Formula; Functional; Remark; Result
Nb(110)/TiO2-terminated cubic perovskite-type BaTiO3(001) stack; r2SCAN+rVV10 with HSE06 band edges; -; electron barrier 0.0845 eV
R3m MoS2(0001) on Pnnm PtO2(110); r2SCAN+rVV10 with HSE06 band edges; -; "valence offset (film less substrate) 1.23 eV; conduction offset (film less substrate) 0.527 eV"
ZrO2(111) [P21/c]/RbF(100) [Fm-3m]; r2SCAN+rVV10 with HSE06 band edges; -; "valence offset (film less substrate) 0.796 eV; conduction offset (film less substrate) -1.74 eV"
TiAl(101) [P4/mmm]/ZrO2(111) [Fm-3m] interface; r2SCAN+rVV10 with HSE06 band edges; this method failed a lab check: a barrier's change between two metals on one substrate; "electron barrier 0.758 eV; hole barrier 4.24 eV"